Simulation summary

Crystal, Symmetry, Functional, Result
rock-salt MgS, Fm-3m, HSE06, calculated minimum direct band gap 4.830 eV
Mg6WO8, Fm-3m, PBEsol, mean atomic volume 10 Å3/atom